Computed values

| Crystal | Space group | Case | Method | Result |
|---|---|---|---|---|
| Nb3Au | Pm-3n, No. 223 | - | DFT (r2SCAN) | volumetric mass density 11.12 g/cc; energy relative to competing phases 5 meV atom⁻¹; crystal binding energy relative to isolated atoms 5.81 eV per atom; density of states at the Fermi level 1.39 per eV per atom |
| Mg2Zr5O12 | P-1, No. 2 | (02-1) slab | DFT (r2SCAN) | surface formation energy 1.14 J/m² |
| Sc4As3Te | Cmmm | - | r2SCAN+rVV10 | atomic volume 21.4 Å3/atom |
| MgAl2HfN4 | Pc, No. 7 | - | HSEsol | magnetic moment per atom 0.00 Bohr magnetons per atom |